| compound | space group | system | functional | remark | result |
|---|---|---|---|---|---|
| an extra Ag atom in amorphous SiO2 | - | mean over cells' lowest sites | HSE06 on r2SCAN geometries | not checked against measurements; a learned potential made the glass | transition level above valence band (+1/0) 4.88 eV; transition level above valence band (0/-1) 6.15 eV |
| 4H-SiC | - | substitutional Mo on the Si site (Mo_Si), in its lowest form at each charge | HSE06 | not checked against measurements | transition level above valence band (+1/0) 1.19 eV; pressure coefficient of the transition level's height above the valence band (+1/0) 10 meV/GPa; pressure coefficient of the transition level's depth below the conduction band (+1/0) -7 meV/GPa |
| α-quartz SiO2 | P3_221 | H interstitial next to an O interstitial (H_i–O_i), in its lowest form at each charge | r2SCAN | not checked against measurements | transition level above valence band (0/-1) 2.01 eV; pressure coefficient of the transition level's height above the valence band (0/-1) 21 meV/GPa; pressure coefficient of the transition level's depth below the conduction band (0/-1) 72 meV/GPa |
| Y3Al5O12 garnet | - | substitutional W on the Al site (W_Al), on the 16a site with 6 O neighbours at a mean 1.92 Å | HSE06 | spin-orbit coupling matters here, and is left out; less sure for a partly filled d or f shell; the host's gap may be too narrow | transition level above valence band (+3/+2) 2.48 eV; transition level below conduction band (+3/+2) 3.81 eV; transition level above valence band (+2/+1) 3.40 eV; transition level below conduction band (+2/+1) 2.90 eV; transition level above valence band (+1/0) 4.36 eV; transition level below conduction band (+1/0) 1.94 eV |
| monoclinic WO3 | P2_1/c | substitutional C on the O site (C_O), on the 4e site with 2 W neighbours at a mean 1.97 Å | DD-RSH-CAM | not converged with the cell's size; a lower state may be missing; an unsure finite-size correction | transition level above valence band (+6/+5) 2.99 eV; transition level below conduction band (+6/+5) 0.88 eV |
| ScAl7N8 | Cm | interstitial Zn, an ordered alloy | r2SCAN with HSE06 band edges | a lower state may be missing; not converged with the cell's size; a charge may not be stable; the host's gap may be too narrow | transition level above valence band (0/-1) 5.19 eV; transition level below conduction band (0/-1) 0.15 eV |
| CuAu-I Ga0.5Al0.5As | - | substitutional Ir on the Al site (Ir_Al), an ordered alloy | G0W0@r2SCAN + r2SCAN relaxation energies | spin-orbit coupling matters here, and is left out; less sure for a partly filled d or f shell; a lower state may be missing; a doubtful quasiparticle; not converged with the cell's size; not checked against measurements | transition level above valence band (+1/0) 0.84 eV |
| vacancy of B beside a vacancy of N in free-standing monolayer h-BN | - | - | r2SCAN+rVV10 + spin-orbit coupling | an unsure charge correction; such values missed their lab check | transition level above valence band (-1/-2) 5.85 eV; transition level relative to the vacuum level (-1/-2) -0.19 eV |
| monoclinic As2Te3 | - | substitutional Si on the Te site (Si_Te), on the 4i site with 3 As neighbours at a mean 2.82 Å | HSE06 | a lower state may be missing; spin-orbit coupling matters here, and is left out; this method missed its lab check | transition level above valence band (0/-2) 0.30 eV; transition level below conduction band (0/-2) 0.46 eV |
| zinc-blende GaP | F-43m | interstitial Mo | DD-RSH-CAM | a lower state may be missing; less sure for a partly filled d or f shell; this method missed its lab check | transition level above valence band (+2/+1) 0.55 eV; transition level below conduction band (+2/+1) 1.76 eV; transition level above valence band (+1/0) 1.09 eV; transition level below conduction band (+1/0) 1.22 eV |
| MgO | - | Ag interstitial (Ag_i) | HSE06 | a lower state may be missing; less sure for a partly filled d or f shell; a charge may not be stable; the carriers may be the host's own; the host's gap may be too narrow; this method missed its lab check | transition level above valence band (+3/+2) 0.20 eV; transition level below conduction band (+3/+2) 6.34 eV |
| monoclinic InGaZnO4 | P2/m | substitutional Ir on the Ga site (Ir_Ga), with its cations ordered, net spin 0 μB at charge +2 and 1 μB at charge +1 | HISS | this method missed its lab check | transition level above valence band (+2/+1) 1.69 eV; transition level below conduction band (+2/+1) 2.35 eV |
| orthorhombic ordered Hf0.5Zr0.5O2 | Cmmm | substitutional C on the Hf site (C_Hf) | r2SCAN with HSE06 band edges + a polaron self-interaction correction | the carriers may be the host's own; a charge may not be stable; the host's gap may be too narrow; the carriers probably lie mostly on the host's atoms | transition level above valence band (+4/+1) 0.74 eV; transition level below conduction band (+4/+1) 4.56 eV |
| tellurobismuthite (Bi2Te3) | - | substitutional B on the Te site (B_Te), on the 6c site with 3 Bi + 2 Te neighbours at a mean 3.36 Å | r2SCAN+rVV10 with HSE06 band edges | spin-orbit coupling matters here, and is left out; this method missed its lab check | transition level above valence band (+3/-1) 0.35 eV; transition level below conduction band (+3/-1) 0.49 eV |
| AlSb | - | substitutional Hf on the Al site (Hf_Al) | r2SCAN+rVV10 with HSE06 band edges + a polaron self-interaction correction | spin-orbit coupling matters here, and is left out; less sure for a partly filled d or f shell; a charge may not be stable; this method missed its lab check | transition level above valence band (+1/0) 1.11 eV; transition level below conduction band (+1/0) 0.65 eV |
| zinc blende Si0.5Ge0.5 | - | C interstitial (C_i), an ordered alloy, net spin 0 μB at charge 0 and 1 μB at charge -1 | r2SCAN | this method missed its lab check | transition level above valence band (0/-1) 0.60 eV; transition level below conduction band (0/-1) 0.17 eV |